When lonsdaleite germanium(101̄0) (H-capped slab of thickness 6.9 Å) is calculated with LDA, the electron affinity (EA) is 3.06 eV. When trigonal potassium fluorogermanate(101̄0) (14.6 Å thick film) is calculated with PBEsol, the electron affinity (EA) is 1.38 eV. When a neutral germanium monovacancy (VGe) in a sheet of germanium monosulfide (GeS) (supercell size: 32 atoms) is calculated with HSE03, the electron affinity (EA) is 4.92 eV. When a nanosheet of Ga₄TeSeS₂ is calculated with SCAN (remark: doubtful), the electron affinity (EA) is 4.07 eV. We ran PBEsol on the (11-20) surface of ScInN2 (R-3m) (6.6 Å film) and found that its electron affinity (EA) is 4.10 eV. We ran PBE+D3 on trigonal Ga₂AlP₃(112̄0) (P3m1, #156) (3.9 Å thick film) and found that its electron affinity (EA) is 3.60 eV. We ran HSE06@PBE on the (111) surface of CaF2 (Fm-3m) (12.7 Å film) and found that its electron affinity (EA) is 1.19 eV. We ran PBE on a nanosheet of Si₆As₅P (remark: doubtful) and found that its electron affinity (EA) is 3.78 eV. We ran LAK on orthorhombic Ag₂GeS₃(100) (Cmc2₁, #36) (11.7 Å thick film) and found that its electron affinity (EA) is 4.16 eV. Measurements on MoS2 (P63/mmc) find an electron affinity of 4 eV. When a nanosheet of 3R-molybdenum(IV) sulfide (R3m, #160) (3L) is calculated with PBEsol (remark: doubtful), the electron affinity (EA) is 4.42 eV. When alpha-lead difluoride(010) (Pnma, #62) (3.9 Å thick film) is calculated with r²SCAN, the electron affinity (EA) is 2.00 eV. We ran LDA on monoclinic SiGe(010) (Cm, #8) (H-capped slab of thickness 7.9 Å) and found that its electron affinity (EA) is 3.25 eV.